{"formula": "initially bare TiN(100), after adding 8.4 O per nm²", "case": "one impact of a neutral 25 eV Ar atom, incident along the normal, aimed at a point 0.1 Å from the highest Ti atom, on a line that passes 0.10 Å from Ti at the top and 1.90 Å from O 0.2 Å above the top, slab at 0 K, depths below the host's highest atom, negative above it", "xc": "r2SCAN molecular dynamics", "remark": "one trajectory, not a mean", "E_kin of the projectile at 44.8 fs [eV]": 1.94, "E_kin of the projectile at 63.7 fs [eV]": 2.61, "E_kin of the projectile at 82 fs [eV]": 2.65}
{"formula": "α-quartz SiO2(0001) with 9.7 geminal silanols per nm², F-substituted at 6.3 OH sites per nm²", "case": "one impact of a neutral 50 eV Ar atom, normal incidence, impact line 0.42 Å from a top F atom and 1.70 Å from a H atom 0.1 Å below the top, slab at 0 K, at peak force on the projectile", "xc": "r2SCAN molecular dynamics", "remark": "the total energy wasn't well conserved; one trajectory, not a mean", "E_kin of the projectile [eV]": 23.31}
{"formula": "hydroxylated monoclinic HfO2(001), with 7.6 bridging OH per nm², after adding 7.6 HF per nm²", "case": "one impact of a neutral 50 eV Ar atom, incident along the normal, aimed at a point 0.1 Å from the highest Hf atom, on a line that passes 0.70 Å from F at the top and 1.99 Å from H at the top, slab at 0 K, depths below the host's highest atom, negative above it", "xc": "r2SCAN molecular dynamics", "remark": "the total energy wasn't well conserved; one trajectory, not a mean", "E_kin of the projectile at 26.4 fs [eV]": 11.44, "E_kin of the projectile at 41.7 fs [eV]": 3.88, "E_kin of the projectile at 66.4 fs [eV]": 5.51, "E_kin of the projectile at 91 fs [eV]": 6.55, "E_kin of the projectile at 112.7 fs [eV]": 7.00, "E_kin of the projectile at 134.3 fs [eV]": 7.03}
{"formula": "initially bare Si(100), with buckled dimers (p(2×2)), after adding 13.5 F per nm²", "case": "one impact of a neutral 50 eV Ar atom, incident at 30° from the normal, on a line that passes 1.53 Å from F 1.0 Å above the top and 1.74 Å from F 0.9 Å above the top, slab at 0 K, depths below the host's highest atom, negative above it", "xc": "r2SCAN molecular dynamics", "remark": "one trajectory, not a mean", "E_kin of the projectile at 0.8 fs [eV]": 50.01, "E_kin of the projectile at 5 fs [eV]": 49.92, "E_kin of the projectile at 9.2 fs [eV]": 49.22, "E_kin of the projectile at 13.5 fs [eV]": 46.62, "E_kin of the projectile at 17.9 fs [eV]": 43.98, "E_kin of the projectile at 22.3 fs [eV]": 43.04}